First-principles data

Calculations on Rh(CH2CHCH2)(CO)2 adsorbed on Rh(211) with a precoverage of 7.5 CO nm⁻² (periodic surface cell of 1.07 square nanometres) with rev-vdW-DF2 (remark: the layer rearranges into a higher form than its reference, and a lower one may exist) yield a shortest bond between an Rh atom of the adsorbate and an Rh atom of the surface of 2.61 angstrom, a shortest adsorbate-to-substrate C–Rh bond distance of 2.02 angstrom, a longest C-C bond length in the adsorbate of 1.44 angstrom, a largest Rh-C bond length inside the adsorbate of 2.15 angstrom and a d(C–O) in the adsorbate of 1.17 angstrom.